Calculated properties

Within r2SCAN+rVV10, an isolated Ir adatom on Ir(111) with 0.25 ML of Zn substituted into the surface layer (remark: this method missed its lab check on metal adatoms; the program warned about an electronic state; the added element's arrangement is assumed) is found to have an adatom adsorption energy, E_ads = E(slab+atom) − E(slab) − E(atom) of -5.941 eV.
Within RPBE, a single W adatom on a pseudomorphic W bilayer on the Mo(110) surface (remark: the same calculation in r2SCAN+rVV10 missed its lab check on metal adatoms; the added element's arrangement is assumed) is found to have an adatom adsorption energy, E_ads = E(slab+atom) − E(slab) − E(atom) of -6.344 eV.
a single Mo adatom on Cu(100) with 0.25 ML Ru substituted into the top layer was studied in r2SCAN+rVV10 (remark: this method missed its lab check on metal adatoms; a lower site may have been missed; the adatom is metastable, as it's lower once it enters or rearranges the surface; the slab's magnetism may be an artefact; the added element's arrangement is assumed), where its adatom adsorption energy, E_ads = E(slab+atom) − E(slab) − E(atom) equals -4.029 eV.
Within GGA-PBEsol, a single W adatom on W(110) with Cu in a quarter of its top layer (remark: the same calculation in r2SCAN+rVV10 missed its lab check on metal adatoms; the added element's arrangement is assumed) is found to have an adatom adsorption energy, E_ads = E(slab+atom) − E(slab) − E(atom) of -7.662 eV.
Within GGA-PBEsol, an isolated Ru adatom on Ru(0001) with 0.25 ML of Mg substituted into the surface layer (remark: the same calculation in r2SCAN+rVV10 missed its lab check on metal adatoms; the added element's arrangement is assumed) is found to have an adatom adsorption energy, E_ads = E(slab+atom) − E(slab) − E(atom) of -6.816 eV.
Within r2SCAN+rVV10, a single Mo adatom on Co(0001) with 0.25 ML Zr substituted into the top layer (remark: this method missed its lab check on metal adatoms; functionals disagree on its spin; the added element's arrangement is assumed) is found to have an adatom adsorption energy, E_ads = E(slab+atom) − E(slab) − E(atom) of -4.037 eV.
an individual W atom on the (111) surface of Al was studied in RPBE (remark: the same calculation in r2SCAN+rVV10 missed its lab check on metal adatoms; functionals disagree on its spin), where its adatom adsorption energy, E_ads = E(slab+atom) − E(slab) − E(atom) equals -3.616 eV.
a single Ni atom adsorbed on monolayer WSe2 was studied in HSE06+D3(BJ)//r2SCAN+rVV10 (remark: the same calculation in r2SCAN+rVV10 missed its lab check on metal adatoms), where its adatom adsorption energy, E_ads = E(slab+atom) − E(slab) − E(atom) equals -1.924 eV.
one cobalt atom adsorbed on the bare (001) face of β-phase Mo2N was studied in rev-vdW-DF2 (remark: the same calculation in r2SCAN+rVV10 missed its lab check on metal adatoms), where its adatom adsorption energy, E_ads = E(slab+atom) − E(slab) − E(atom) equals -4.128 eV.
a lone Ir ad-atom directly on AlN(10-10), with no layer in between was studied in r2SCAN+rVV10 (remark: this method missed its lab check on metal adatoms), where its adatom adsorption energy, E_ads = E(slab+atom) − E(slab) − E(atom) equals -3.841 eV.
Within GGA-PBEsol, an isolated Ru adatom on 2 ML of pseudomorphic Nb on Ta(110) (remark: the same calculation in r2SCAN+rVV10 missed its lab check on metal adatoms; the added element's arrangement is assumed) is found to have an adatom adsorption energy, E_ads = E(slab+atom) − E(slab) − E(atom) of -7.132 eV.
Within RPBE, an individual copper atom on otherwise adsorbate-free W2N(001) with a tetragonal β-Mo2N-type lattice (remark: the same calculation in r2SCAN+rVV10 missed its lab check on metal adatoms; the surface is metastable, as it has a lower form) is found to have an adatom adsorption energy, E_ads = E(slab+atom) − E(slab) − E(atom) of -2.905 eV.